- CaSi2 in R-3m, Ca-rich by 0.2 at.%: RPBE + transition-state theory with r2SCAN vibrations (remark: the same calculation in r2SCAN missed its lab check on diffusion in compounds; a lower path may exist) log10[Df.u. (cm² s⁻¹)] for net mass transport, not tracer diffusion, at 300 °C, ⊥ c -23.5, log10[Df.u. (cm² s⁻¹)] for net mass transport, not tracer diffusion, at 400 °C, ⊥ c -19.5